First-principles data

CuZn7O8 (P4/mmm), (110) in-plane biaxial strain of +1%
functional: DFT (r2SCAN)
ε⊥ (normal to the (110) plane): -0.925 %

PdCaBN (P4/nmm), (110) in-plane biaxial strain of +1%
functional: DFT (r2SCAN)
ε⊥ (normal to the (110) plane): -0.475 %

AlInAuCuTe4 (I-4), (110) in-plane biaxial strain of -0.8%
functional: hybrid DFT (HSE06)
ε⊥ (normal to the (110) plane): 0.641 %

CuAg7 (P4/mmm), (110) in-plane biaxial strain of -2%
functional: DFT (r2SCAN)
ε⊥ (normal to the (110) plane): 2.563 %

NpRh2Ge2 (I4/mmm), +1% biaxial strain in the (110) plane
functional: DFT (PBEsol)
ε⊥ (normal to the (110) plane): -0.557 %

PtBa2O2F2 (I4/mmm), (110) in-plane biaxial strain of -2.4%
functional: DFT (r2SCAN)
ε⊥ (normal to the (110) plane): 2.045 %

SnGe4Se3Te2 (I4mm), (110) in-plane biaxial strain of +1%
functional: DFT (r2SCAN)
ε⊥ (normal to the (110) plane): -0.065 %

CdK2SiTe4 (I-42m), (110) in-plane biaxial strain of +2%
functional: hybrid DFT (HSE06)
ε⊥ (normal to the (110) plane): -1.210 %

Zr4Mg5 (I4/mmm), (110) in-plane biaxial strain of -2%
functional: DFT (r2SCAN)
ε⊥ (normal to the (110) plane): 2.095 %

NiCoFe2 (P4/mmm), (110) in-plane biaxial strain of -3%
functional: DFT (PBEsol)
ε⊥ (normal to the (110) plane): 2.162 %

Ta3Ni4 (I4/mmm), -0.8% biaxial strain in the (110) plane
functional: DFT (r2SCAN)
ε⊥ (normal to the (110) plane): 0.599 %

Au3FeTi4 (P4/mmm), (110) in-plane biaxial strain of +1.5%
functional: DFT (r2SCAN)
ε⊥ (normal to the (110) plane): -1.898 %